Simulation summary

With DFT-r2SCAN, we obtain for the neutral Sn_Ta defect (site 1 of 2) in Sn1 Ta3 (P4/mmm) (32-atom host supercell) a mean outward shift of the defect site's first shell of neighbours of 0.019 Å and a largest shift of a host atom of 0.103 Å. Calculations on a neutral Zn vacancy in YZnGa2 (P4/mmm) (32-atom cell) with DFT-r2SCAN yield a mean outward shift of the defect site's first shell of neighbours of 0.003 Å and a largest shift of a host atom of 0.063 Å. With DFT-r2SCAN, we obtain for the neutral Co_Al defect (site 3 of 3) in Al5 Co4 Pt1 (P4/mmm) (40-atom host supercell) a mean outward shift of the defect site's first shell of neighbours of -0.015 Å and a largest shift of a host atom of 0.064 Å. With DFT-r2SCAN, we obtain for the neutral V_Ag defect in Ag2 Ca3 Pd1 (P4/mmm) (24-atom host supercell) a mean outward shift of the defect site's first shell of neighbours of 0.005 Å and a largest shift of a host atom of 0.061 Å. With DFT-r2SCAN, we obtain for the neutral V_Te defect (site 2 of 2) in Bi1 In4 Te3 (I4/mmm) (32-atom host supercell) a mean outward shift of the defect site's first shell of neighbours of 0.049 Å and a largest shift of a host atom of 0.064 Å. With DFT-r2SCAN, we obtain for the neutral Hf_V defect in Hf2 Rh1 V3 (R-3m) (24-atom host supercell) a mean outward shift of the defect site's first shell of neighbours of 0.081 Å and a largest shift of a host atom of 0.101 Å. Calculations on the neutral Al_Si defect in Ag1 Al1 Si1 Te4 (I-4) (35-atom host supercell) with DFT-r2SCAN yield a mean outward shift of the defect site's first shell of neighbours of 0.081 Å and a largest shift of a host atom of 0.081 Å. Calculations on the neutral V_Ag defect (site 1 of 2) in Ag2 Sn1 Te3 (Cc) (36-atom host supercell) with DFT-PBEsol yield a mean outward shift of the defect site's first shell of neighbours of -0.252 Å and a largest shift of a host atom of 0.324 Å. With DFT-r2SCAN, we obtain for the neutral V_Al defect (site 3 of 5) in Ag1 Al7 La2 (P-4m2) (40-atom host supercell) a mean outward shift of the defect site's first shell of neighbours of -0.254 Å and a largest shift of a host atom of 0.254 Å. With r2SCAN+D3(BJ), we obtain for a neutral I-on-Br antisite in Ga2Te2BrI (Cm) (36-atom cell) a mean outward shift of the defect site's first shell of neighbours of 0.046 Å and a largest shift of a host atom of 0.047 Å. With DFT-r2SCAN, we obtain for the neutral V_Ra defect in O6 Os1 Ra2 Y1 (I4/mmm) (40-atom host supercell) (remark: not the ground state) a mean outward shift of the defect site's first shell of neighbours of 0.084 Å and a largest shift of a host atom of 0.111 Å. Calculations on a neutral O vacancy (4-fold site) in BaAlP2O8 (P-3m1) (36-atom cell) with DFT-r2SCAN yield a mean outward shift of the defect site's first shell of neighbours of 0.510 Å and a largest shift of a host atom of 0.510 Å. Calculations on the neutral V_Si defect in ordered Ge0.8Si0.2 (I4_1/amd) (50-atom host supercell) with DFT-r2SCAN yield a mean outward shift of the defect site's first shell of neighbours of -0.194 Å and a largest shift of a host atom of 0.207 Å. With DFT-r2SCAN, we obtain for a neutral W vacancy (site 2 of 3) in W7Mo (R-3m) (32-atom cell) a mean outward shift of the defect site's first shell of neighbours of -0.021 Å and a largest shift of a host atom of 0.026 Å. With DFT-r2SCAN, we obtain for the neutral V_P defect (site 3 of 6) in Al1 Ga2 P3 (Cm) (36-atom host supercell) a mean outward shift of the defect site's first shell of neighbours of -0.150 Å and a largest shift of a host atom of 0.363 Å. With DFT-r2SCAN, we obtain for a neutral Zr vacancy in Mg3Zr2Ga3 (Pmmm) (32-atom cell) a mean outward shift of the defect site's first shell of neighbours of -0.057 Å and a largest shift of a host atom of 0.332 Å. With DFT-r2SCAN, we obtain for a neutral Pd vacancy (site 4 of 4) in TiMoPd6 (Pmm2) (32-atom cell) a mean outward shift of the defect site's first shell of neighbours of -0.045 Å and a largest shift of a host atom of 0.076 Å. Calculations on the neutral v_N defect (site 4 of 4) in C1 N4 V1 Zr4 (P1) (30-atom host supercell) with DFT-r2SCAN yield a mean outward shift of the defect site's first shell of neighbours of 0.052 Å and a largest shift of a host atom of 0.073 Å. With DFT-r2SCAN, we obtain for a neutral Si-on-Cu antisite (site 1 of 3) in Sr2NiCu3Si2 (P3m1) (32-atom cell) a mean outward shift of the defect site's first shell of neighbours of 0.004 Å and a largest shift of a host atom of 0.209 Å. With DFT-r2SCAN, we obtain for the neutral P_As defect in Al4 As1 N2 P1 (R3m) (32-atom host supercell) a mean outward shift of the defect site's first shell of neighbours of -0.052 Å and a largest shift of a host atom of 0.064 Å. With DFT-PBEsol, we obtain for the neutral Co_Ni defect (6-fold site) in Co2 Ni7 Sc3 (C2/m) (36-atom host supercell) a mean outward shift of the defect site's first shell of neighbours of -0.004 Å and a largest shift of a host atom of 0.034 Å. Calculations on a neutral Ge vacancy in GeSiO4 (P-421m) (24-atom cell) with DFT-r2SCAN yield a mean outward shift of the defect site's first shell of neighbours of 0.093 Å and a largest shift of a host atom of 0.116 Å. With DFT-r2SCAN, we obtain for a neutral Cd vacancy (next to 2 S, 1 Se and 1 Te) in Cd6S2Se3Te (P31m) (36-atom cell) a mean outward shift of the defect site's first shell of neighbours of -0.093 Å and a largest shift of a host atom of 0.249 Å. With DFT-r2SCAN, we obtain for a neutral In vacancy in MgRh2In (P4/mmm) (32-atom cell) a mean outward shift of the defect site's first shell of neighbours of -0.029 Å and a largest shift of a host atom of 0.068 Å. With r2SCAN+rVV10, we obtain for the neutral V_O defect (site 4 of 4) in Fe1 H1 O2 (P1) (32-atom host supercell) a mean outward shift of the defect site's first shell of neighbours of -1.144 Å and a largest shift of a host atom of 1.163 Å. Calculations on the neutral V_N defect (site 6 of 8) in Ga1 In2 N8 Sc5 (Cm) (32-atom host supercell) with DFT-r2SCAN yield a mean outward shift of the defect site's first shell of neighbours of 0.042 Å and a largest shift of a host atom of 0.233 Å. With DFT-r2SCAN, we obtain for the neutral Si_Zr defect in Al2 C5 Si2 Zr2 (R-3m) (33-atom host supercell) a mean outward shift of the defect site's first shell of neighbours of -0.039 Å and a largest shift of a host atom of 0.120 Å. With DFT-r2SCAN, we obtain for the neutral Cu_Pd defect (next to 11 Cu and 1 Pd) in Cu13 Pd3 (Amm2) (32-atom host supercell) a mean outward shift of the defect site's first shell of neighbours of -0.037 Å and a largest shift of a host atom of 0.050 Å. With DFT-r2SCAN, we obtain for the neutral V_Ni defect (site 3 of 3) in Al4 Ni5 Zr1 (P4/mmm) (40-atom host supercell) (remark: doubtful: the result may have an error that comes from the set-up or the analysis) a mean outward shift of the defect site's first shell of neighbours of -0.021 Å. Calculations on the neutral Hg_S defect (site 1 of 2) in Hg1 S4 Te2 Zn5 (R3) (24-atom host supercell) with DFT-PBEsol yield a mean outward shift of the defect site's first shell of neighbours of 0.215 Å and a largest shift of a host atom of 1.269 Å. With DFT-r2SCAN, we obtain for the neutral V_Al defect in Al1 Cu2 Ni1 (Cm) (36-atom host supercell) a mean outward shift of the defect site's first shell of neighbours of -0.032 Å and a largest shift of a host atom of 0.061 Å. Calculations on the neutral Ti_Nb defect (6-fold site) in Nb2 O8 Ti1 Zn1 (P2) (24-atom host supercell) with DFT-r2SCAN yield a mean outward shift of the defect site's first shell of neighbours of -0.014 Å and a largest shift of a host atom of 0.184 Å.